We ran r²SCAN on Al1 La1 Mn1 Ni3 [P6̄m2] and found that its plasma frequency is 4.09 eV, its root mean square (RMS) electron velocity on the Fermi surface is 4.28 ×10⁵ m/s, its resistivity–mean free path product (ρλ) is 13.5 ×10⁻¹⁶ Ω m², its lowest plasma frequency ω_p is 3.17 eV, its largest intraband plasma frequency is 5.48 eV and its resistivity–mean free path product along the best axis is 7.39 ×10⁻¹⁶ Ω m².
When the 121Sb Mössbauer spectrum of FrSb2Te4 [P-1] is calculated with r²SCAN+rVV10, the average Mössbauer isomer shift (IS) referenced to InSb is -4.85 mm/s.
We ran r²SCAN+rVV10 on Y2GeTe4 [C2/m] and found that its ratio of bulk modulus to shear modulus is 1.76, its longitudinal elastic wave velocity (v_l) is 3.49 km/s, its speed of sound (transverse waves) is 1.98 km/s, its Debye velocity is 2.20 km/s, its Debye temp. is 205 K and its minimum lattice contribution to the thermal conductivity is 0.41 W/mK.
When Sn-119 Moessbauer spectrometry of Se6 Sn2 Tl3 U1 [C2/m] is calculated with r²SCAN+rVV10, the Sn Mössbauer isomer shift with respect to CaSnO₃ or SnO₂ is 3.78 mm/s, the ΔE_Q(Sn) is -0.07 mm/s, the electric field gradient V_zz at Sn is 0.79 ×10²¹ V/m² and the Sn-site field-gradient asymmetry parameter is 0.95.
We ran r²SCAN+SOC on B4 Ca2 Fe5 [Fmmm] and found that its μ₀M_spin is 0.36 T.
When As4 Ge1 Y5 [I4/m] is calculated with r²SCAN, the minimum Y–As interatomic distance is 2.89 Å and the minimum Y–Ge interatomic distance is 2.91 Å.
We ran r²SCAN on Sr2MgRhZn6 [R-3m] and found that its maximum ρλ over the transport axes is 35.6 ×10⁻¹⁶ Ω m².
We ran r²SCAN on Ca2Hg [Pnma] and found that its N(E_F) is 0.81 per eV per atom.